DFT results

We ran r²SCAN on Ag₂CaP₂ [I4/mmm, no. 139] and found that its minimum P–P interatomic distance is 2.25 Å, its minimum Ag–P interatomic distance is 2.64 Å and its minimum Ca–P interatomic distance is 3.16 Å. When Hf6Zr3O [Cmc21] is calculated with r²SCAN, the minimum Hf–O interatomic distance is 2.24 Å, the minimum Zr–O interatomic distance is 2.29 Å and the minimum Hf–Zr interatomic distance is 3.13 Å. When PtPdNb₆ [Pm-3, no. 200] is calculated with r²SCAN, the minimum Nb–Nb interatomic distance is 2.57 Å, the minimum Nb–Pd interatomic distance is 2.89 Å and the minimum Nb–Pt interatomic distance is 2.89 Å. When Ta4Co4Si7 [I4/mmm] is calculated with r²SCAN, the minimum Co–Si interatomic distance is 2.28 Å, the minimum Si–Si interatomic distance is 2.35 Å and the minimum Ta–Si interatomic distance is 2.62 Å. We ran r²SCAN on SrLa3Ni [Pm-3m] and found that its minimum La–Ni interatomic distance is 2.86 Å and its minimum Sr–La interatomic distance is 4.04 Å. We ran r²SCAN on Cu₃GeSeS₃ [Cm, no. 8] and found that its minimum Cu–S interatomic distance is 2.26 Å, its minimum Ge–S interatomic distance is 2.27 Å and its minimum Ge–Se interatomic distance is 2.38 Å. We ran r2SCAN+rVV10 on YLa₂Rb₃Te₆ [C2/m, no. 12] and found that its minimum Y–Te interatomic distance is 3.12 Å, its minimum La–Te interatomic distance is 3.23 Å and its minimum Rb–Te interatomic distance is 3.61 Å. When LaFe4B [P6/mmm] is calculated with r²SCAN, the minimum Fe–B interatomic distance is 2.14 Å, the minimum Fe–Fe interatomic distance is 2.54 Å, the minimum La–B interatomic distance is 3.02 Å and the minimum La–Fe interatomic distance is 3.02 Å. When Zr₃Hf [Imm2, no. 44] is calculated with r²SCAN, the minimum Hf–Zr interatomic distance is 3.16 Å and the minimum Zr–Zr interatomic distance is 3.16 Å. When CrFeMgO₄ [Imma, no. 74] is calculated with r2SCAN+U, the minimum Mg–O interatomic distance is 1.96 Å, the minimum Cr–O interatomic distance is 2.00 Å and the minimum Fe–O interatomic distance is 2.03 Å. We ran r²SCAN on Rh₅Gd₂B₄ [Fmmm, no. 69] and found that its minimum Rh–B interatomic distance is 2.11 Å and its minimum Gd–B interatomic distance is 2.96 Å. We ran r2SCAN+rVV10 on C₈H₅BrO₃ [P2₁/c, no. 14] and found that its minimum H–O interatomic distance is 1.00 Å, its minimum C–H interatomic distance is 1.08 Å, its minimum C–O interatomic distance is 1.22 Å, its minimum C–C interatomic distance is 1.38 Å and its minimum C–Br interatomic distance is 1.89 Å.